Ti₂PdPtGe₂ (P-4m2)
functional: optB88-vdW
energy of mixing from TiPtGe and TiPdGe in the F-43m structure: 0.783 meV/atom